Computed values

rev-vdW-DF2 gives the reaction Si2Cl6* → 2 SiCl3* on Si-terminated tetragonal MoSi2(112) precovered with 16.9 Si per nm² (1.24 nm² surface supercell) (remark: the layer has a lower arrangement that the search missed; the surface itself rearranges; counts from the reactant's rearranged layer; a lower path, on which other bonds change too, may exist; DFT didn't follow the whole path) a breaking Si–Si bond length in the transition state of 2.90 Å, an imaginary frequency of the transition state (magnitude, rigid slab) of 60 cm⁻¹, a net atomic Bader charges summed over the adsorbate in the transition state of -0.86 e and a ZPE correction to the forward barrier of -0.05 eV.
rev-vdW-DF2 predicts that the reaction Si3H8* → SiH3SiH2* + SiH3* on Si-terminated CoSi2(111) whose surface already holds 1.8 PF3 per nm² (1.12 nm² surface supercell) has a breaking Si–Si bond length in the transition state of 2.62 Å, an imaginary frequency of the transition state (magnitude, rigid slab) of 156 cm⁻¹, a net atomic Bader charges summed over the adsorbate in the transition state of 0.12 e and a ZPE correction to the forward barrier of -0.01 eV.